DFT-LDA run on LuYO3 (P2/m) (remark: doubtful) finished: mean electron effective mass = 0.57 m_e
DFT (PBEsol) run on Cd3Mg2S6Zn (C222) finished: mean electron effective mass = 0.18 m_e